Calculated properties

At the DD-PBE0 on r2SCAN geometries level, interstitial Mo in amorphous Y2O3 (charge state +6, EF at midgap, averaged over the lowest-energy site of each cell) (remark: not checked against measurements; a learned potential made the glass; the glass settled further in some cells) shows an E_sol vs. isolated Mo atom of -3.87 eV.

At the RPBE on rescaled PBEsol geometries level, the (1 1 -2 11) surface of Ti (P63/mmc) (unreconstructed, vicinal to (0001)) (remark: not checked against measurements) shows an E_vac − EF of 3.63 eV.